Computed values

Compound, Space group, Case, Method, Remark, Computed E_g [eV]
KLiTeBr4Cl2, C2, -, hybrid DFT (HSE06), -, 3.37
YbIn2O4, C2/m, -, DFT (PBEsol), 4f levels left out, 0.56
tetragonal ordered TiIn0.8Ga0.2, "P4/mmm, No. 123", under uniaxial strain of +3% in the [110] direction, optB86b-vdW, -, 0.00
tetragonal Pt7Cr, "I4/mmm, No. 139", under uniaxial strain of +1.5% in the [001] direction, PBEsol+DMFT, -, 0.00
rhombohedral ordered PbS0.5Te0.5, "R-3m, No. 166", -, HSEsol, -, 0.93
orthorhombic MoNb2O8, "Cmm2, No. 35", -, hybrid DFT (HSE06), -, 2.50
triclinic GaCd8Si, "P1, No. 1", -, hybrid DFT (HSE06), -, 0.00
tetragonal Cd3Au4La, "P4/mmm, No. 123", at the lattice parameters of LaAu4Al3, hybrid DFT (HSE06), -, 0.00